Computed values

[PBEsol] Al2Sc2YN5 [R3m, No. 160]: volume per atom = 11 Å3/atom
[PBE] TaNbO5 [Pm], -2% uniaxial strain along [001]: effective mass of electrons = 0.71 m₀